DFT results

A neutral Au vacancy in Au2Cu2Sn (P4/mbm) (30-atom cell) was studied in r²SCAN, where its mean outward shift of the defect site's first shell of neighbours equals 0.056 Å and its largest shift of a host atom equals 0.240 Å.
A neutral vacancy on the Sn sublattice (V_Sn) (6-fold site) in trigonal SnCuZr (P31m) (27 atoms/cell) was studied in r²SCAN, where its mean outward shift of the defect site's first shell of neighbours equals -0.112 Å and its largest shift of a host atom equals 0.999 Å.
A neutral Y-on-Ir antisite defect (Y_Ir) (5-fold site) in tetragonal Ir2YSi2 (P4/nmm) (30 atoms/cell) was studied in GGA-PBEsol, where its mean outward shift of the defect site's first shell of neighbours equals 0.338 Å and its largest shift of a host atom equals 0.422 Å.
Within r²SCAN, a neutral Ag-on-La antisite defect (Ag_La) in tetragonal BiAgLa2 (P4/mmm) (32 atoms/cell) is found to have a mean outward shift of the defect site's first shell of neighbours of -0.097 Å and a largest shift of a host atom of 0.324 Å.
Within GGA-PBEsol, a neutral Al-on-Sb antisite defect (Al_Sb) (site 2 of 3) in monoclinic AlGa6As4Sb3 (Cm) (42 atoms/cell) is found to have a mean outward shift of the defect site's first shell of neighbours of -0.127 Å and a largest shift of a host atom of 0.161 Å.
Within r²SCAN, a neutral vacancy on the Co sublattice (V_Co) (4-fold site) in tetragonal NiCo5Se8 (I-4m2) (28 atoms/cell) is found to have a mean outward shift of the defect site's first shell of neighbours of 0.043 Å and a largest shift of a host atom of 0.044 Å.
A neutral vacancy on the N sublattice (V_N) in rhombohedral Ti2Hf2C3N (R-3m) (32 atoms/cell) was studied in r²SCAN, where its mean outward shift of the defect site's first shell of neighbours equals 0.083 Å and its largest shift of a host atom equals 0.087 Å.
A neutral Rh-on-In antisite defect (Rh_In) in rhombohedral InZnRhSr (R3m) (32 atoms/cell) was studied in r²SCAN, where its mean outward shift of the defect site's first shell of neighbours equals -0.072 Å and its largest shift of a host atom equals 0.208 Å.
Within r²SCAN, a neutral vacancy on the Ge sublattice (V_Ge) (8-fold site) in hexagonal Hf5Ge4 (P6_3/mcm) (36 atoms/cell) is found to have a mean outward shift of the defect site's first shell of neighbours of -0.059 Å and a largest shift of a host atom of 0.076 Å.
Within r²SCAN, a neutral Ti-on-Ru antisite defect (Ti_Ru) (site 2 of 3) in rhombohedral Ru3Ti2Sb2 (R3m) (28 atoms/cell) is found to have a mean outward shift of the defect site's first shell of neighbours of 0.026 Å and a largest shift of a host atom of 0.101 Å.
A neutral Sb-on-Ga antisite defect (Sb_Ga) (site 2 of 2) in tetragonal Ga3In2As4Sb (I-4m2) (30 atoms/cell) was studied in r²SCAN, where its mean outward shift of the defect site's first shell of neighbours equals 0.267 Å and its largest shift of a host atom equals 0.267 Å.
A neutral vacancy on the Zn sublattice (V_Zn) in cubic ZnCo4Sc (F-43m) (24 atoms/cell) was studied in r²SCAN, where its mean outward shift of the defect site's first shell of neighbours equals 0.000 Å and its largest shift of a host atom equals 0.100 Å.